Computed values

We ran MACE-MPA-0 (machine-learned potential) on CaZnOTe in P63mc and found that its minimum optical phonon frequency ω_min at the Γ point (imaginary modes negative) is 36.20 1/cm.
When dry ice (CO2) (at 2 GPa) is calculated with rVV10, the minimum optical phonon frequency ω_min at the Γ point (imaginary modes negative) is 92.67 1/cm.